Computed values

We ran r2SCAN molecular dynamics on one impact of a neutral 35 eV Ar atom on clean W(110) surface (impact along the surface normal, target point offset 0.1 Å from the highest W, initial lateral distances 0.10 Å to top W and 1.48 Å to subsurface W (2.1 Å deep), substrate temperature 0 K, depths referenced to the highest host atom, positive inward) (remark: one trajectory, not a mean) and found that its distance from the impinging particle to its closest neighbor after 33 fs of simulation time is 2.04 Å, its distance from the impinging particle to its closest neighbor after 40.4 fs of simulation time is 3.00 Å, its distance from the impinging particle to its closest neighbor after 47.6 fs of simulation time is 3.91 Å and its distance from the impinging particle to its closest neighbor after 54.7 fs of simulation time is 4.40 Å.

We ran LC-ωPBE-D3(BJ)/SMD//B3LYP-D4 on the aqueous reaction of HCl with Ge(OH)3-NHGe(OH)3 (a model cluster for the oxidised surface of germanium nitride) that breaks the Ge–N bond (explicit solvation by 3 extra waters, 1 molar etchant in preassociated form, associative channel) (remark: this method missed its lab check; the change with temperature is unreliable) and found that its per-bond log10 TST rate (rate in s⁻¹) for 1 M preassociated etchant at T = 80 °C is 8.1.

When Ta_Pt in free-standing monolayer 1T-PtSe2 is calculated with r2SCAN+rVV10 (remark: such values missed their lab check), the (+/0) donor level above the valence band is 0.86 eV, the (+/0) donor level below the conduction band is 0.71 eV, the Fermi-level position of the +1/0 charge-state transition, with the vacuum level as zero is -5.09 eV, the (0/-) acceptor level above the valence band is 1.69 eV, the (0/-) acceptor level below the conduction band is -0.12 eV and the Fermi-level position of the 0/-1 charge-state transition, with the vacuum level as zero is -4.26 eV.

We ran B2GP-PLYP-D3(BJ)//ωB97X-D3(BJ) on the gas-phase dissociative ionization e⁻ + Mo(CO)4(CNMe) → Mo(CO)4 + CNMe⁺ + 2 e⁻ (CNMe: methyl isocyanide) (remark: not checked against measurements) and found that its thermochemical threshold at 0 K is 13.20 eV.